Computed values

| Crystal | Symmetry | System | Functional | Remark | Result |
|---|---|---|---|---|---|
| Mg3Y2Co2 | Cmmm | (100) surface, 9.3 Å film | HISS | doubtful: it includes the strain energy of another functional's geometry | surface energy γ 1.2 J m⁻² |
| IrSn | P-3m1 | - | r2SCAN | - | length of lattice vector a 3.988 Å; unit cell dimension c 5.637 Å |
| RbLiBr2 | Immm | (100) surface, 10.7 Å film | HISS | - | calculated energy band gap 5.5 eV |
| Al3CuIr2Ru2 | R-3m | (11-20) surface, 6.3 Å film | r2SCAN | - | mean nearest-neighbour (NN) spacing 2.529 Å; height difference between the highest and lowest nuclei in the film 4.373 Å; minimum distance between any two atoms 2.489 Å |